Computed values

r²SCAN predicts that LaCoGe (space group I41md) has a lead of the best altermagnetic order over the best other of 0.0 meV per magnetic atom. r²SCAN+U predicts that Mo2Gd2O7 (space group I41/a) has a lead of the best altermagnetic order over the best other of -17.8 meV per magnetic atom. r²SCAN gives Tc2Tb2O7 (space group Fd-3m) a lead of the best altermagnetic order over the best other of -3.1 meV per magnetic atom. r²SCAN+U gives Cu2Ag2O3 (space group I41/amd) a lead of the best altermagnetic order over the best other of -11.8 meV per magnetic atom. r²SCAN gives CaMnSiO5 (space group C2/c) a lead of the best altermagnetic order over the best other of -4.8 meV per magnetic atom. r²SCAN+U gives MnGeO4 (space group I41md) a lead of the best altermagnetic order over the best other of -2.7 meV per magnetic atom. r²SCAN+U predicts that dinickel diphosphate (space group Fdd2) has a lead of the best altermagnetic order over the best other of -1.0 meV per magnetic atom. r²SCAN+U predicts that ZnFe3(P2O7)2 (space group P21/c) has a lead of the best altermagnetic order over the best other of -0.3 meV per magnetic atom.